## Nb6GeSb (space group Pm-3)
r²SCAN results
states at the Fermi level: 1.23 per eV per atom

## Ag6ZnGa8 (space group R-3)
r²SCAN results
states at the Fermi level: 0.29 per eV per atom